Task: estimate the r2SCAN meta-GGA result for Pd₃Si in C2/m, #12.
Answer: shear modulus 50.6 GPa, Young's modulus 138 GPa, Poisson ratio 0.36, density 9.98 g/cm³, hydrostatic bulk modulus 159 GPa and universal anisotropy index 0.49
In experiments on Pd3Si (cementite (D011), Pnma), the density is 10.12 g/cm³ (calculated from X-ray cell).

Q: What does r²SCAN + SOC give for K2Ga2Sb2O7 in P-3m1?
A: The valence spin splitting is 0.00 meV, the valence spin splitting coefficient α is 0.00 eV Å, the conduction spin splitting is 0.00 meV and the conduction spin splitting coefficient α is 0.00 eV Å.

Q: What does r2SCAN meta-GGA give for Rb3PuF7 in Cm?
A: The nearest neighbours (Pu–F) is 2.22 Å and the nearest neighbours (Rb–F) is 2.75 Å.

Q: What does r2SCAN meta-GGA give for Au₄CaGaZn₂ in R3̄m, #166?
A: The plasma frequency is 6.39 eV, the rms Fermi velocity is 9.47 ×10⁵ m/s, the resistivity times mean free path is 11.9 ×10⁻¹⁶ Ω m², the lowest plasma frequency is 5.15 eV, the highest plasma frequency is 6.93 eV and the resistivity times mean free path along best axis is 10.4 ×10⁻¹⁶ Ω m².

Task: estimate the r²SCAN + SOC result for AlCo₂Fe₂ in R3̄m, #166.
Answer: magnetic anisotropy constant 0.68 MJ/m³, magnetic anisotropy energy 0.061 meV per magnetic atom, magnetic anisotropy field 1.0 T, magnetic hardness parameter 0.54, bound on the energy product 573 kJ/m³ and spin magnetisation 1.70 T

Q: What does HSE06 hybrid DFT give for Br₂S₂U in C2/m, #12?
A: The calculated band gap is 2.7 eV.

Q: What does r2SCAN meta-GGA give for Al₂AuPd₂ in P4/mbm, #127?
A: The colour CIELAB (L*) is 73, the colour CIELAB (a*) is 5, the colour CIELAB (b*) is -6 and the colour CIELAB (C*) is 8.

Q: What does r²SCAN + SOC give for CoCrLi₄O₆ in C2, #5?
A: The orbital moments (spins along b, Co) is 0.045 μB, the orbital moments (spins along b, Cr) is -0.040 μB, the orbital moments (spins along [0.53 0 1], Co) is 0.039 μB and the orbital moments (spins along [0.53 0 1], Cr) is -0.035 μB.